DFT results

| formula | space group | case | experimental value | functional | remark | result |
|---|---|---|---|---|---|---|
| HfLa2O5 | Pnma, orthorhombic | - | - | r²SCAN | - | phonon cutoff frequency 753 cm⁻¹; DOS-weighted average phonon frequency ωav 290 cm⁻¹; Debye characteristic temperature from the first moment of the phonon spectrum 556 K; widest gap in the phonon density of states 0 cm⁻¹; ZPVE 53.9 meV/atom; mass-specific isochoric heat capacity at 298 K 0.308 J/g·K |
| Ca4OCl6 | P63mc, hexagonal | at 300 K | - | r²SCAN | - | lattice thermal conductivity along the a axis within a single 100 nm grain 0.89 W m⁻¹ K⁻¹; intragranular κ_lat along the b axis (grain size 100 nm) 0.89 W m⁻¹ K⁻¹; single-grain lattice thermal conductivity κl (c axis, 100 nm grain) 1.0 W m⁻¹ K⁻¹ |
| Ga4Pt2Ba | Immm, orthorhombic | - | - | PBEsol + spin-orbit coupling | - | temperature coefficient of resistivity at 300 K 0.35 % per K; electrical resistivity at 77 K 3.4 uOhm cm; resistivity of a 8 nm nanowire along the most favorable of the three axes at 300 K 21 uOhm cm; current-weighted carrier mean free path ℓ (300 K) 9.3 nm; Drude relaxation time at 300 K 12 fs; electron thermal conductivity ke at 300 K (WF law) 39 W m⁻¹ K⁻¹ |
| OsSbTe | P21/c, monoclinic | positive charge carriers (holes) | - | HSE06 + spin-orbit coupling | - | maximum power factor per unit relaxation time (PF/τ) for Seebeck magnitudes ≥ 100 μV/K at 300 K 15 ×10¹⁰ W/(m K² s) |
| Y4C3 | I-43d | - | - | r²SCAN | - | mass-specific isochoric heat capacity at 298 K 0.380 J/g·K |
| HfS2 | Fd-3m, cubic | free carriers (electrons) | - | HSE06 + spin-orbit coupling | - | peak thermoelectric power factor per relaxation time at 300 K 4.8 ×10¹⁰ W/(m K² s); peak thermoelectric power factor per relaxation time at 600 K 13 ×10¹⁰ W/(m K² s); peak thermoelectric power factor per relaxation time at 900 K 25 ×10¹⁰ W/(m K² s) |
| marcasite-type RuTe2 | Pnnm | holes | - | HSE06 + spin-orbit coupling | - | S (600 K, doping 1e+18 cm⁻³) 514 uV/K; S (600 K, doping 1e+19 cm⁻³) 318 uV/K; S (600 K, doping 1e+20 cm⁻³) 144 uV/K; S (600 K, doping 1e+21 cm⁻³) 53 uV/K |
| BaCuV2O7 | Pnma | - | - | r²SCAN | - | mass-specific isochoric heat capacity at 298 K 0.497 J/g·K |
| Zn4CsP3 | P4/mmm, tetragonal | at 300 K | - | r²SCAN | - | wavenumber below which vibrational modes carry 50% of the heat current 46 cm⁻¹; wavenumber below which vibrational modes carry 90% of the heat current 134 cm⁻¹ |
| NiRbCl3 | P63/mmc, hexagonal | at 300 K | - | r2SCAN+U | - | median mean free path of heat carriers 6.1 nm; median velocity of the phonons responsible for heat conduction 2.8 km s⁻¹; median heat-carrier lifetime 1.8 ps |
| YInTeSe | R3m | at 300 K | - | r2SCAN+rVV10 | - | median group velocity vg of the heat carriers in the direction of maximum thermal conductivity 1.2 km s⁻¹; median lifetime of heat-carrying phonons along the direction of highest thermal conductivity 8.3 ps |
| Bi2O5S | P1, triclinic | - | - | r²SCAN | - | V/N 14.5 Å^3/atom |
| Na2Al2Si3O10·2H2O | Fdd2, orthorhombic | - | refractive index 1.48 (natrolite, mean of principal indices), size of the birefringence 0.012 (natrolite, at 589 nm, gamma minus alpha) | HSE06 | - | ε∞ 2.16; RI 1.47; Δn 0.012; below-gap reflectance 0.036; optical polarizability 18.6 Å³ per formula unit |
| ordered Sb2Se0.75S2.25 | P-1, triclinic | positive charge carriers (holes) | - | r2SCAN + spin-orbit coupling | The undoped crystal's own electrons and holes change the coefficient by 10 μV/K or more up to 10¹⁸ per cm³ at 900 K, and the second set's often at heavier doping and lower temperature too. Those values hang on the gap, and on giving electrons and holes the same relaxation time. r2SCAN usually makes a gap too narrow. In the DFT code and without spin-orbit coupling, HSE06 gives these bands a gap of 1.68 eV | S (600 K, doping 1e+18 cm⁻³) 673 uV/K; S (600 K, doping 1e+19 cm⁻³) 475 uV/K; S (600 K, doping 1e+20 cm⁻³) 280 uV/K; S (600 K, doping 1e+21 cm⁻³) 106 uV/K |
| SnPdS | P213, cubic | - | - | r²SCAN | without LO-TO splitting | highest Γ-point phonon frequency 293 cm⁻¹ |
| Ba2SeS | R-3m | holes | - | HSE06 + spin-orbit coupling | - | maximum power factor per unit relaxation time (PF/τ) for Seebeck magnitudes ≥ 100 μV/K at 300 K 15 ×10¹⁰ W/(m K² s) |